First-principles data

TM run on BaSrAu3Al4As (P-4m2), m/n superlattice, m = 2, n = 2 (remark: doubtful: it includes the strain energy of another functional's geometry) finished: formation energy = -0.51 eV atom⁻¹
r2SCAN meta-GGA run on Sr2Y2Cu2SeSTe4 (Amm2) finished: formation energy = -1.57 eV atom⁻¹
r2SCAN meta-GGA run on CdHgOTe (I212121), 1 + 1 superlattice finished: formation energy = -0.48 eV atom⁻¹
rVV10 run on MoFeIr2 (P4/mmm) (remark: doubtful: it includes the strain energy of another functional's geometry) finished: formation energy = -0.14 eV atom⁻¹